1. amorphous InGaZnO4 (cooled at 3 K/ps), O atom (of a hydroxyl; neighbours Ga at 1.90 Å (which has 4 O), Ga at 2.03 Å (5 O); H at 0.978 Å; 0.98 Å from the defect) at interstitial H (charge +1; as a hydroxyl; nearest metals Ga at 2.3 Å, Ga at 2.4 Å, In at 2.6 Å, Ga at 3.0 Å and Ga at 3.0 Å): LAK on r²SCAN geometries (remark: such values missed their lab check; a learned potential made the glass) quadrupole coupling C_Q of ¹⁷O 5.36 MHz, field-gradient asymmetry η 0.84